amorphous gallium zinc oxide with an atomic Ga:Zn ratio of 1:5, Zn atom (bonded to 4 O at 1.99 to 2.02 Å), sample 4, generated by quenching, no defect introduced by r2SCAN with semicore states (remark: such values missed their lab check; a learned potential made the glass) → ⁶⁷Zn quadrupolar coupling constant C_Q -8.4 MHz
HCOO* on Rh(111) with C5H5 preadsorbed at 1.3 nm⁻², supercell area of 1.57 nm² by r2SCAN+rVV10//rev-vdW-DF2 (remark: the same calculation in rev-vdW-DF2 missed its lab check on clean surfaces; the slab's lower magnetic state isn't used; the clean surface's cell may differ in width) → adsorption energy relative to that on the clean surface (positive = destabilized) -0.12 eV
wolfram (Im3̄m), atomic O adsorbate on the (110)-oriented surface, unreconstructed vicinal (5 4 1̄) surface, steps along [11̄1], terrace width 11.6 Å, one O per 8.2 Å of step length, O at a step site, bound to 2 step-edge W by PBEsol (remark: converged only to about 0.04 eV) → work function minus that of the bare surface 0.23 eV
IGZO (R3m), ordered structural model, O site with 3 Ga and 1 Zn nearest neighbors by r2SCAN → on-site IFC of O (intermediate axis) 18.9 eV/Å², maximum principal value of the onsite force-constant tensor Φ_ii of the oxygen atom 18.9 eV/Å²
bare (0001) face of beta-Si₃N₄, Al atom (bonded to O and 2 C, and to N of the surface) of intact adsorbed AlMe2(OiPr), adsorbate coverage of 0.67 per nm² by r2SCAN+rVV10 (remark: the surface is metastable, as it has a lower form; at best metastable, as a reacted form is lower) → Al-O bond distance 1.90 Å, length of the shortest aluminum–carbon bond 1.92 Å, max. Al-C bond distance 2.25 Å, d(Al–N_surf) 1.80 Å, height above the topmost non-hydrogen atom of the adsorbate-free surface 1.5 Å
amorphous indium gallium oxide with an atomic In:Ga ratio of 1:2, O atom (bonded to 3 Ga; 3.00 Å from the defect) at an O vacancy holding two H (charge 0; as two H on metals; the missing O was bonded to 3 Ga; nearest metals Ga at 1.9 Å, Ga at 2.3 Å, Ga at 2.7 Å, Ga at 3.0 Å and Ga at 3.3 Å) by HSE06 on r2SCAN geometries (remark: such values missed their lab check; a learned potential made the glass; includes a lasting rearrangement of the glass) → C_Q(¹⁷O) 6.07 MHz
anatase TiO2 (I41/amd) with Cl on 0.781% of the O sites (4.6×10²⁰ cm⁻³), periodic array of neutral dopants, at the undoped r2SCAN lattice, site symmetry m by r2SCAN (remark: not checked against measurements; another form is close in energy, and other methods may prefer it) → Δc/c upon cell relaxation -0.114 %, eigenstrain perpendicular to the c axis 0.259 %, linear lattice strain per unit dopant concentration 2.95 Å3, calculated band gap change due to dopant-induced lattice strain alone -0.020 eV
platinum dialuminide (Fm3̄m), vanadium diffusion by exchange with a vacancy, Al-site species + V_Al pair, chemical-potential range cut off by elemental precipitation or spontaneous vacancies, stability against other compounds not imposed by optB86b-vdW on r2SCAN geometries (remark: the same calculation in r2SCAN missed its lab check; diffusion in real samples may be far faster) → activation energy for diffusion including vacancy formation in the platinum-rich limit 1.95 eV, activation energy for diffusion including vacancy formation in the aluminum-rich limit 3.28 eV
Ge(111):Cl (1 ML Cl on the top Ge atoms) after adsorption of 2.4 O per nm², reaction 1/2 O2(g) → O(surface), 1.25 nm² supercell by rev-vdW-DF2//r2SCAN+rVV10 (remark: r2SCAN+rVV10 missed its lab check on metals; a rebuilt layer, which a real surface needn't reach) → average reaction energy from zero to this coverage -1.84 eV, mean energy change of the reaction on going from 1.6 nm⁻² to this coverage -1.98 eV
gaseous Al(OiPr), name: isopropoxoaluminium by binary-encounter-Bethe (BEB) theory on G0W0 levels//ωB97X-D3(BJ) (remark: not checked against measurements) → Maxwellian EII rate coefficient at kT_e = 2 eV 5.8e-16 m³/s, Maxwellian EII rate coefficient at kT_e = 3 eV 4e-15 m³/s, Maxwellian EII rate coefficient at kT_e = 5 eV 2.3e-14 m³/s, Maxwellian EII rate coefficient at kT_e = 10 eV 1.1e-13 m³/s
Pt₃Ge₂ (Cmcm) by HSE06 (remark: not checked against measurements; the lattice has imaginary phonons at 295 K in one or more functionals) → ρ₀λ product along a (constant mean free path approximation) 9.08 ×10⁻¹⁶ Ω m², ρ₀λ product along b (constant mean free path approximation) 16.4 ×10⁻¹⁶ Ω m², resistivity–mean free path product for transport along c, constant-λ approximation 16.7 ×10⁻¹⁶ Ω m², direction-averaged ρ₀λ product (constant mean free path approximation) 13.0 ×10⁻¹⁶ Ω m²
V2N (P-31m), interstitial Ga by optB86b-vdW on r2SCAN geometries (remark: not checked against measurements) → solution energy of Ga relative to bulk Ga 4.88 eV
reaction Ir(CH2CHCHCH2)(Cp)* → Ir(cyclo[CCHCHCHCH])(CH2CHCHCH2)* + H* on Ir(111) precovered with 1.9 (Cp) per nm², supercell area of 1.61 nm² by RPBE//rev-vdW-DF2 (remark: the layer has a lower arrangement that the search missed; the reactant is unbound in this method, so this means little) → forward activation barrier from the adsorbed reactant 0.76 eV
transition state for gas-phase oxidative addition of GeH₄ to PtCl₂(CO)₂ to give PtH(GeH₃)Cl₂(CO)₂, S = 0 pathway by ωB97X-D3(BJ) → imaginary frequency ν‡ (absolute value) 184 cm⁻¹, sum of Hirshfeld atomic charges Σq over the fragment from reactant 1 -0.07 e
amorphous phase of In-Ga-Zn-O with 4:1:1 cation stoichiometry, O atom (bonded to 3 In and 1 Ga; 3.92 Å from the defect) at an O vacancy (charge +2; the missing O was bonded to 2 In and 1 Zn; nearest metals Zn at 1.9 Å, In at 1.9 Å, In at 2.3 Å, In at 3.1 Å and In at 3.2 Å) by r2SCAN (remark: such values missed their lab check; a learned potential made the glass) → C_Q(¹⁷O) 1.70 MHz, quadrupolar asymmetry 0.28
SiI₂N(CH₃)₂(ads) → SiIN(CH₃)₂(ads) + I(ads) on clean Si-terminated ZrSi₂(021), axes c < a < b by RPBE//rev-vdW-DF2 (remark: not checked against measurements) → surface reaction energy ΔE, each adsorbate in its own cell -1.20 eV
amorphous In-Ga-Zn oxide (In:Ga:Zn = 3:2:1), Ga atom (bonded to 5 O at 1.87 to 2.15 Å), defect-free, quenched sample 6 by r2SCAN with semicore states (remark: such values missed their lab check; a learned potential made the glass) → ⁷¹Ga C_Q -12.8 MHz
pseudomorphic silicon on Si₀.₇₅Ge₀.₂₅(001), Si atom (bonded to 4 Si at 2.36 to 2.37 Å; 4.1 Å from the defect's centre; 0.7 Å into the Si from the interface) at interstitial H (charge +1; 1.3 Å into the Si from the interface) in a stack by r2SCAN ΔSCF on HSE06 geometries (remark: atoms' shifts narrowly missed their lab check; one small model of the interface; the frozen core made Si's shifts 12% too large in test molecules) → ΔE_B(Si 2p) relative to the same atom in the defect-free system 0.28 eV
Al(CH₃)₂Cl + (CH₃)₃CNH₂ → Al((CH₃)₃CNH)(CH₃)₂ + HCl (protonolysis, gas phase) by collision-limit rate theory on ωB97M-V//ωB97X-D3(BJ) (remark: this method missed its lab check on rates; no saddle was found, and the real rate may be far lower) → upper bound on log10(k_∞/cm³ molecule⁻¹ s⁻¹) at 100 °C -21.9, upper bound on log10(k_∞/cm³ molecule⁻¹ s⁻¹) at 200 °C -19.6, upper bound on log10(k_∞/cm³ molecule⁻¹ s⁻¹) at 300 °C -18.1, upper bound on log10(k_∞/cm³ molecule⁻¹ s⁻¹) at 400 °C -17.0
4H-SiC (P63mc), Be on Si's site next to F on C's site, in its lowest form at each charge by DD-r2SCAN (remark: not checked against measurements) → algebraically smallest eigenvalue of P_ij, the elastic dipole tensor, in the +1 charge state with E_F at the valence-band edge (positive if the crystal expands) 0.3 eV, intermediate principal component of the defect elastic dipole in charge state +1, Fermi energy at the valence-band maximum, positive for a defect that expands the host 0.6 eV, highest principal component of the elastic dipole tensor, P_max (charge state +1, Fermi level at the valence band maximum, positive for expansion of the host) 5.5 eV
ZrO₂ + 6.25 at.% Mg + 12.5 at.% Ta (cation basis), orthorhombic Pbca, antipolar, fully relaxed Zr₂₆Ta₄Mg₂O₆₄ supercell, one special quasi-random structure by r2SCAN+rVV10 → CN_eff(O) 3.4, average bond length of O 2.128 Å
wurtzite GaN (P63mc), interstitial W, charge +2, spin 1, about Cs symmetry, nucleus: Ga with 4 N at 1.93 to 2.00 Å, 4.54 Å from the atom with the most spin by DD-PBE0 on HSE06 geometries → ⁶⁹Ga quadrupolar coupling constant C_Q 17.5 MHz, net spin within the atom's Voronoi cell 0.013 electrons
reaction Ru(MeCp)2* + O* → Ru(cyclo[C(CH2)CHCHCHCH])(MeCp)* + OH* on Ru(0001) precovered with 7.5 O per nm², supercell area of 1.59 nm² by rev-vdW-DF2 (remark: this method missed its lab check on clean surfaces' barriers) → energy barrier measured from the isolated adsorbed reactants 1.62 eV
Al(CH₃)₂Cl adsorbate on a NiAl(110) slab with Al/Ni termination and 3.7 preadsorbed C5H5 per nm², supercell area of 1.64 nm² by optB88-vdW//rev-vdW-DF2 (remark: the same calculation in rev-vdW-DF2 missed its lab check on clean surfaces) → chemisorption or physisorption energy (negative if bound) -0.85 eV
a single Co adatom on Al(111) with Si in a quarter of its top layer by transition-state theory on r2SCAN+rVV10 (remark: not checked against measurements; the adatom is metastable, as it's lower once it enters or rearranges the surface; it's partly embedded in the top layer; the added element's arrangement is assumed; the prefactor is assumed, and may be tenfold off) → k_hop per path along the easiest direction (T = 25 °C) 1.3e-05 s⁻¹, k_hop per path along the easiest direction (T = 100 °C) 0.060 s⁻¹, k_hop per path along the easiest direction (T = 250 °C) 930 s⁻¹, k_hop per path along the easiest direction (T = 400 °C) 210000 s⁻¹
reaction HCl* → Cl* + H* on Ni-terminated δ-Ni2Si(100) (axes b < a < c) precovered with 3.8 SiCl per nm², supercell area of 1.05 nm² by harmonic transition-state theory on optB88-vdW//rev-vdW-DF2 (remark: the same calculation in rev-vdW-DF2 missed its lab check on clean surfaces' barriers; any barrier to entering the layer is left out) → log₁₀ of the reaction probability per gas-surface collision at 300 °C, without blocking by the layer 0.0
protonolysis reaction Ta(CH₃)₂Cl₃(g) + HCl(g) → Ta(CH₃)Cl₄(g) + CH₄(g) by PW6B95-D3(BJ)//ωB97X-D3(BJ) (remark: the same calculation in ωB97M-V missed its lab check on activation energies) → enthalpy of activation at 298 K (singlet pathway, from separated reactants) 26.2 kJ/mol
reaction Ni2Al3(s) + Ni(CH2CHCH2)2(g) → 3 NiAl(s) + 7/2 C(s) + 5/2 CH4(g) by optB88-vdW//rev-vdW-DF2 (remark: this method missed its lab check, putting depositions too far uphill) → electronic energy of reaction -4.60 eV, ΔG at 200 °C with each gas at 1 bar -5.43 eV, ΔG at 300 °C with each gas at 1 bar -5.59 eV, ΔG at 400 °C with each gas at 1 bar -5.74 eV
hcp Co (P63/mmc), Pd migration by the vacancy mechanism, path: the lowest for long-range travel, on Co's site, paired with a vacancy of Co by RPBE (remark: a rival form or path lies close; this method missed its lab check) → migration volume ΔV_m = ∂E_m/∂P 1.8 Å3, biaxial strain sensitivity of the activation energy for migration, (001) plane, tension positive -22 meV/%, min. dE_m/dε over orientations (uniaxial stress ∥ [100], tensile ε > 0) -41 meV/%, maximum strain derivative of the migration barrier over orientations, uniaxial stress along [100] (tensile strain positive) 48 meV/%
rutile TiO2 (P42/mnm), Tc on Ti's site, charge +3, atom: O with 1 Tc at 1.80 Å and 2 Ti at 2.14 Å, 1.8 Å from the defect by PBEsol ΔSCF on r2SCAN geometries (remark: such values missed their lab check) → change in oxygen 1s binding energy from its perfect-crystal value 0.67 eV
gaseous GaMe2(acac), name: (acetylacetonato)dimethylgallium by G0W0@ωB97X-D3(BJ)//ωB97X-D3(BJ) (remark: not checked against measurements) → ionization energy of occupied level 20, counted from the highest, degenerate levels grouped 21.5 eV, ionization energy of occupied level 21, counted from the highest, degenerate levels grouped 22.9 eV, ionization energy of occupied level 22, counted from the highest, degenerate levels grouped 24.2 eV, ionization energy of occupied level 23, counted from the highest, degenerate levels grouped 25.0 eV, ionization energy of occupied level 24, counted from the highest, degenerate levels grouped 25.0 eV, ionization energy of occupied level 25, counted from the highest, degenerate levels grouped 25.2 eV
antipolar orthorhombic (Pbca) ZrO2 with La on 12.5% of the cation sites and W on 6.25% of the cation sites, stress-free, one quasi-random Zr26La4W2O64 cell by r2SCAN+rVV10 (remark: not checked against measurements) → energy referenced to the polar Pca21 structure 0.1 meV per formula unit